First-principles data

We ran optB86b-vdW on r²SCAN geometries on Ga migration by the vacancy mechanism in MoP [P-6m2] (on P's site, paired with a vacancy of P) (remark: not checked against measurements) and found that its solute–vacancy binding enthalpy at 0 K (positive when the pair is bound) is 0.00 eV.
When Sb migration by the vacancy mechanism in RhAl [Pm-3m] (starting from Sb on Rh's site and a vacancy of Rh, whose lowest pair has Sb moved to Al's site) is calculated with optB86b-vdW on r²SCAN geometries (remark: not checked against measurements; may not be converged with the cell's size; the host rearranges differently round the pair and the lone vacancy), the solute–vacancy binding enthalpy at 0 K (positive when the pair is bound) is 0.18 eV.
When vacancy-assisted Ag migration in NbAl3 (niobium trialuminide) [I4/mmm] (substitutional on the Al site, paired with V_Al) is calculated with PBEsol on r²SCAN geometries (remark: not checked against measurements), the solute–vacancy binding enthalpy at 0 K (positive when the pair is bound) is -0.16 eV.
We ran PBEsol on r²SCAN geometries on Ir migration by the vacancy mechanism in W2C [P-31m] (on W's site, paired with a vacancy of W) (remark: not checked against measurements) and found that its solute–vacancy binding enthalpy at 0 K (positive when the pair is bound) is 0.45 eV.
When vacancy-assisted Ca migration in TiSi2 (titanium disilicide) [Fddd] (Si-site substitutional–vacancy pair, vacancy also on the Si site, a shortest and c longest axis) is calculated with optB86b-vdW on r²SCAN geometries (remark: not checked against measurements), the solute–vacancy binding enthalpy at 0 K (positive when the pair is bound) is 1.37 eV.
We ran PBEsol on r²SCAN geometries on vacancy-assisted W migration in TiSi (titanium monosilicide) [Pnma] (on the Ti site, paired with a V_Ti, axes b < c < a) (remark: not checked against measurements) and found that its solute–vacancy binding enthalpy at 0 K (positive when the pair is bound) is 0.27 eV.
We ran RPBE on r²SCAN geometries on Bi migration by the vacancy mechanism in Ni2Al3 [P-3m1] (on Al's site, paired with a vacancy of Al) (remark: not checked against measurements; the host rearranges differently round the pair and the lone vacancy; in the lowest pair an atom of Ni has filled the Al vacancy and left its own site empty) and found that its solute–vacancy binding enthalpy at 0 K (positive when the pair is bound) is 1.13 eV.
When vacancy-assisted Cr migration in TaN (tantalum(III) nitride) [P-62m] (substitutional on the Ta site, paired with V_Ta) is calculated with PBEsol on r²SCAN geometries (remark: not checked against measurements; may not be converged with the cell's size), the solute–vacancy binding enthalpy at 0 K (positive when the pair is bound) is -0.09 eV.
When vacancy-assisted Sb migration in NiAl (nickel monoaluminide) [Pm-3m] (begun from Sb on an Ni site and an Ni vacancy, lowest pair configuration with Sb relocated to an Al site) is calculated with optB86b-vdW on r²SCAN geometries (remark: not checked against measurements; may not be converged with the cell's size; the host rearranges differently round the pair and the lone vacancy), the solute–vacancy binding enthalpy at 0 K (positive when the pair is bound) is 0.59 eV.
We ran optB86b-vdW on r²SCAN geometries on vacancy-assisted vanadium migration in WC (tungsten monocarbide) [P-6m2] (substitutional on the W site, paired with V_W) (remark: not checked against measurements) and found that its solute–vacancy binding enthalpy at 0 K (positive when the pair is bound) is 0.13 eV.
We ran RPBE on r²SCAN geometries on Os migration by the vacancy mechanism in CoSi2 [Fm-3m] (on Co's site, paired with a vacancy of Co) (remark: not checked against measurements; the host rearranges differently round the pair and the lone vacancy) and found that its solute–vacancy binding enthalpy at 0 K (positive when the pair is bound) is 0.17 eV.
When Ru migration by the vacancy mechanism in HfC [Fm-3m] (on C's site, paired with a vacancy of C) is calculated with optB86b-vdW on r²SCAN geometries (remark: not checked against measurements), the solute–vacancy binding enthalpy at 0 K (positive when the pair is bound) is 0.54 eV.
We ran DFT (r2SCAN) on vacancy-assisted Ga migration in ZrB2 (zirconium boride) [P6/mmm] (substitutional on the Zr site, paired with V_Zr) (remark: not checked against measurements; may not be converged with the cell's size) and found that its solute–vacancy binding enthalpy at 0 K (positive when the pair is bound) is 0.51 eV.
When vacancy-assisted Zr migration in IrO2 (iridium(IV) oxide) [P4_2/mnm] (substitutional on the Ir site, paired with V_Ir) is calculated with optB86b-vdW on r²SCAN geometries (remark: not checked against measurements; a structure wasn't relaxed in its final electronic state), the solute–vacancy binding enthalpy at 0 K (positive when the pair is bound) is 0.25 eV.
When Ga migration by the vacancy mechanism in HfN [Fm-3m] (on Hf's site, paired with a vacancy of Hf) is calculated with DFT (r2SCAN) (remark: not checked against measurements), the solute–vacancy binding enthalpy at 0 K (positive when the pair is bound) is 0.25 eV.
When vacancy-assisted K migration in RuTi [Pm-3m] (substitutional on the Ru site, paired with V_Ru) is calculated with PBEsol on r²SCAN geometries (remark: not checked against measurements), the solute–vacancy binding enthalpy at 0 K (positive when the pair is bound) is 0.65 eV.
We ran optB86b-vdW on r²SCAN geometries on Mn migration by the vacancy mechanism in TiTaN2 [I41/amd] (an ordered alloy, on N's site, paired with a vacancy of N) (remark: not checked against measurements) and found that its solute–vacancy binding enthalpy at 0 K (positive when the pair is bound) is 0.42 eV.
We ran RPBE on r²SCAN geometries on vacancy-assisted Os migration in NbN (niobium(III) nitride) [P-6m2] (substitutional on the N site, paired with V_N) (remark: not checked against measurements; may not be converged with the cell's size) and found that its solute–vacancy binding enthalpy at 0 K (positive when the pair is bound) is 1.81 eV.
We ran PBEsol on r²SCAN geometries on vacancy-assisted Au migration in Al3Ru2 [I4/mmm] (substitutional on the Ru site, paired with V_Ru) (remark: not checked against measurements) and found that its solute–vacancy binding enthalpy at 0 K (positive when the pair is bound) is 0.27 eV.
We ran DFT (r2SCAN) on vacancy-assisted Si migration in AlCTa2 [P6_3/mmc] (substitutional on the Al site, paired with V_Al) (remark: not checked against measurements) and found that its solute–vacancy binding enthalpy at 0 K (positive when the pair is bound) is 0.24 eV.
We ran PBEsol on r²SCAN geometries on vacancy-assisted Os migration in RhSi (rhodium monosilicide) [Pnma] (at a Rh lattice site with a paired Rh vacancy, cell axes ordered b < a < c) (remark: not checked against measurements) and found that its solute–vacancy binding enthalpy at 0 K (positive when the pair is bound) is 0.16 eV.
We ran optB86b-vdW on r²SCAN geometries on Mg migration by the vacancy mechanism in Mo2C [Pbcn] (on Mo's site, paired with a vacancy of Mo, axes a < c < b) (remark: not checked against measurements) and found that its solute–vacancy binding enthalpy at 0 K (positive when the pair is bound) is 0.24 eV.
When Mn migration by the vacancy mechanism in Nb2N [P-31m] (on Nb's site, paired with a vacancy of Nb) is calculated with PBEsol on r²SCAN geometries (remark: not checked against measurements), the solute–vacancy binding enthalpy at 0 K (positive when the pair is bound) is 0.31 eV.
When vacancy-assisted Ta migration in AlSc [Pm-3m] (substitutional on the Al site, paired with V_Al) is calculated with RPBE on r²SCAN geometries (remark: not checked against measurements), the solute–vacancy binding enthalpy at 0 K (positive when the pair is bound) is -0.12 eV.